1. Pd4MgSr2Si3 (No. 115): r2SCAN volume 19.1 Å^3/atom
2. Ag4Mg2YLa (No. 166): r2SCAN volume 22.6 Å^3/atom